DFT results

Formula	Space group	System	Theory	Remark	Calculated widest gap in the density of states around EF [eV]	Calculated energy separation between the highest filled and lowest empty states [eV]
vacancy-ordered double perovskite Cs2SnBr6	Fm-3m	neutral vacant Sn site (Va_Sn), 36-site supercell	GGA-PBEsol	doubtful: the run may have ended in a false, metastable or unconverged electronic or spin state	0.496	0.496
Zn2Ga3AlO8	R-3m	neutral Zn vacancy, 28-atom cell	RPBE	-	2.926	0.000
monoclinic Hg12S11I	C2	-	optB88-vdW	-	0.991	0.000
BiSb3STe5	R3m	-	SCAN	-	0.281	0.281